gaseous Si(CH2Ph)(OMe)3, name: (benzyl)trimethoxysilane by G0W0@ωB97X-D3(BJ)//ωB97X-D3(BJ) → binding energy of occupied level 1, counted from the highest, with levels of like energy grouped 8.6 eV, binding energy of occupied level 2, counted from the highest, with levels of like energy grouped 9.1 eV, binding energy of occupied level 3, counted from the highest, with levels of like energy grouped 10.7 eV, binding energy of occupied level 4, counted from the highest, with levels of like energy grouped 11.0 eV, binding energy of occupied level 5, counted from the highest, with levels of like energy grouped 11.5 eV, binding energy of occupied level 6, counted from the highest, with levels of like energy grouped 12.0 eV
gaseous Rh(NH2), name: amidorhodium by G0W0@ωB97X-D3(BJ)//ωB97X-D3(BJ) (remark: not checked against measurements) → binding energy of occupied level 1, counted from the highest, with levels of like energy grouped 7.4 eV, binding energy of occupied level 2, counted from the highest, with levels of like energy grouped 7.8 eV, binding energy of occupied level 3, counted from the highest, with levels of like energy grouped 7.8 eV, binding energy of occupied level 4, counted from the highest, with levels of like energy grouped 8.2 eV, binding energy of occupied level 5, counted from the highest, with levels of like energy grouped 8.5 eV, binding energy of occupied level 6, counted from the highest, with levels of like energy grouped 8.7 eV
gaseous TaBr5, name: tantalum pentabromide by G0W0@ωB97X-D3(BJ)//ωB97X-D3(BJ) (remark: not checked against measurements) → binding energy of occupied level 1, counted from the highest, with levels of like energy grouped 10.2 eV, binding energy of occupied level 2, counted from the highest, with levels of like energy grouped 10.6 eV, binding energy of occupied level 3, counted from the highest, with levels of like energy grouped 11.2 eV, binding energy of occupied level 4, counted from the highest, with levels of like energy grouped 12.2 eV, binding energy of occupied level 5, counted from the highest, with levels of like energy grouped 12.8 eV, binding energy of occupied level 6, counted from the highest, with levels of like energy grouped 13.1 eV
gaseous AlH3(NMe3), name: trihydrido(trimethylamine)aluminium by G0W0@ωB97X-D3(BJ)//ωB97X-D3(BJ) → binding energy of occupied level 1, counted from the highest, with levels of like energy grouped 10.1 eV
gaseous AlHCl, name: chlorohydridoaluminium by G0W0@ωB97X-D3(BJ)//ωB97X-D3(BJ) (remark: not checked against measurements) → binding energy of occupied level 1, counted from the highest, with levels of like energy grouped 8.6 eV, binding energy of occupied level 2, counted from the highest, with levels of like energy grouped 11.8 eV, binding energy of occupied level 3, counted from the highest, with levels of like energy grouped 12.2 eV, binding energy of occupied level 4, counted from the highest, with levels of like energy grouped 12.4 eV, binding energy of occupied level 5, counted from the highest, with levels of like energy grouped 12.9 eV, binding energy of occupied level 6, counted from the highest, with levels of like energy grouped 14.5 eV
gaseous NbO(OMe)2, name: dimethoxooxoniobium by G0W0@ωB97X-D3(BJ)//ωB97X-D3(BJ) (remark: not checked against measurements) → binding energy of occupied level 1, counted from the highest, with levels of like energy grouped 7.5 eV, binding energy of occupied level 2, counted from the highest, with levels of like energy grouped 10.8 eV, binding energy of occupied level 3, counted from the highest, with levels of like energy grouped 11.1 eV, binding energy of occupied level 4, counted from the highest, with levels of like energy grouped 11.5 eV, binding energy of occupied level 5, counted from the highest, with levels of like energy grouped 12.0 eV, binding energy of occupied level 6, counted from the highest, with levels of like energy grouped 12.5 eV
gaseous Nb(OMe)2, name: dimethoxoniobium by G0W0@ωB97X-D3(BJ)//ωB97X-D3(BJ) (remark: not checked against measurements) → binding energy of occupied level 1, counted from the highest, with levels of like energy grouped 6.9 eV, binding energy of occupied level 2, counted from the highest, with levels of like energy grouped 7.1 eV, binding energy of occupied level 3, counted from the highest, with levels of like energy grouped 10.5 eV, binding energy of occupied level 4, counted from the highest, with levels of like energy grouped 11.2 eV, binding energy of occupied level 5, counted from the highest, with levels of like energy grouped 14.4 eV, binding energy of occupied level 6, counted from the highest, with levels of like energy grouped 15.4 eV
gaseous GeMe(OMe)3, name: trimethoxy(methyl)germane by G0W0@ωB97X-D3(BJ)//ωB97X-D3(BJ) → binding energy of occupied level 1, counted from the highest, with levels of like energy grouped 10.5 eV, binding energy of occupied level 2, counted from the highest, with levels of like energy grouped 10.6 eV, binding energy of occupied level 3, counted from the highest, with levels of like energy grouped 11.3 eV, binding energy of occupied level 4, counted from the highest, with levels of like energy grouped 12.1 eV, binding energy of occupied level 5, counted from the highest, with levels of like energy grouped 12.9 eV, binding energy of occupied level 6, counted from the highest, with levels of like energy grouped 14.5 eV
gaseous SiMe2(NHMe), name: dimethyl(methylamido)silicon by G0W0@ωB97X-D3(BJ)//ωB97X-D3(BJ) (remark: not checked against measurements) → binding energy of occupied level 1, counted from the highest, with levels of like energy grouped 6.9 eV, binding energy of occupied level 2, counted from the highest, with levels of like energy grouped 9.3 eV, binding energy of occupied level 3, counted from the highest, with levels of like energy grouped 10.0 eV, binding energy of occupied level 4, counted from the highest, with levels of like energy grouped 10.9 eV, binding energy of occupied level 5, counted from the highest, with levels of like energy grouped 11.2 eV, binding energy of occupied level 6, counted from the highest, with levels of like energy grouped 12.1 eV
gaseous WHF4, name: tetrafluorohydridotungsten by G0W0@ωB97X-D3(BJ)//ωB97X-D3(BJ) (remark: not checked against measurements) → binding energy of occupied level 1, counted from the highest, with levels of like energy grouped 9.4 eV, binding energy of occupied level 2, counted from the highest, with levels of like energy grouped 13.9 eV, binding energy of occupied level 3, counted from the highest, with levels of like energy grouped 14.1 eV, binding energy of occupied level 4, counted from the highest, with levels of like energy grouped 14.8 eV, binding energy of occupied level 5, counted from the highest, with levels of like energy grouped 14.9 eV, binding energy of occupied level 6, counted from the highest, with levels of like energy grouped 15.1 eV
gaseous GaH2(NH2), name: amidodihydridogallium by G0W0@ωB97X-D3(BJ)//ωB97X-D3(BJ) → binding energy of occupied level 1, counted from the highest, with levels of like energy grouped 9.9 eV
gaseous AsCl2(NEt2), name: dichloro(diethylamino)arsine by G0W0@ωB97X-D3(BJ)//ωB97X-D3(BJ) → binding energy of occupied level 1, counted from the highest, with levels of like energy grouped 9.2 eV, binding energy of occupied level 2, counted from the highest, with levels of like energy grouped 10.2 eV, binding energy of occupied level 3, counted from the highest, with levels of like energy grouped 11.1 eV, binding energy of occupied level 4, counted from the highest, with levels of like energy grouped 11.6 eV, binding energy of occupied level 5, counted from the highest, with levels of like energy grouped 12.3 eV, binding energy of occupied level 6, counted from the highest, with levels of like energy grouped 12.9 eV